At the r2SCAN+U level, AlFeCoO4 (P41, no. 76) shows a zz component of the Al electric-field-gradient tensor in its principal axis system of -0.38 ×10²¹ V/m², an EFG asymmetry parameter η at the Al site of 0.90, a modulus of the aluminum nuclear quadrupole coupling e²Qq/h of 1.33 MHz and a highest zero-field quadrupole resonance frequency of the Al nuclei of 0.358 MHz. At the r2SCAN+rVV10 level, CsAuTe3 (C2/c) shows a hull distance of 16 meV per atom, a cohesive energy of the solid of 2.92 eV atom⁻¹, a theoretical density of 6.31 g/cm³ and a formation energy with SOC of -0.487 eV atom⁻¹. According to r2SCAN+U shifted to the HSE06 gap, In2CeLiCl6 (C2/m, no. 12) has a direct absorption onset at α = 1 μm⁻¹ of 5.06 eV, a calculated E_onset − Eg of 1.13 eV, a direct absorption onset at α = 10 μm⁻¹ of 5.84 eV, a direct contribution to the absorption coefficient at 589 nm of 0.00 per μm and an ideal solar conversion efficiency of a 0.5 micron thick PV cell without phonon-assisted absorption of 0.0 %. According to r2SCAN+U, DyCrO4 (dysprosium chromate(V)) (I4122, no. 98) has a B/G of 2.76, a compressional wave velocity of 6.02 km s⁻¹, a transverse elastic wave velocity vt of 2.97 km s⁻¹, an average elastic wave velocity vm of 3.34 km s⁻¹, a θD of 421 K and a κph,min of 1.2 W m⁻¹ K⁻¹. According to r2SCAN+rVV10 shifted to the HSE06 gap, C5H4Br2CuN (P21/c, no. 14) has an index of refraction along b at a wavelength of 589 nm of 1.80, a refractive index (589 nm, nearly ⊥ bc plane) of 2.02 and a n at 589 nm along the indicatrix axis 4° from the crystallographic c axis of 2.12. According to r2SCAN+U, MnCl2F (C2/m, no. 12) has an in-plane me* of 0.78 m₀, an electron effective mass mn* (density of states) of 0.93 m₀, an effective DOS Nc (T = 300 K) of 2.2e+19 per cm³, a gap to the next-higher conduction band in the same spin channel of 3.13 eV, an effective mass of holes of 4.9 m₀ and an in-plane effective mass of holes of 3.3 m₀. At the DFT (r2SCAN) level, Cu2Ni3Ba (P6/mmm, no. 191) shows a G-modulus of 43.2 GPa, a Young's modulus of elasticity of 114 GPa, a Poisson coefficient of 0.32, a theoretical density of 7.96 g/cm³, a bulk modulus under hydrostatic loading of 103 GPa and a universal anisotropy factor AU of 0.19. According to r2SCAN+U, NiGeTeO6 (P-31c, no. 163) has a modulus of the germanium nuclear quadrupole coupling e²Qq/h of 11.3 MHz, a highest zero-field quadrupole resonance frequency of the Ge nuclei of 1.89 MHz, a zz component of the Te electric-field-gradient tensor in its principal axis system of 4.65 ×10²¹ V/m², an EFG asymmetry parameter η at the Te site of 0.00, a zz component of the O electric-field-gradient tensor in its principal axis system of -12.4 ×10²¹ V/m² and an EFG asymmetry parameter η at the O site of 0.57.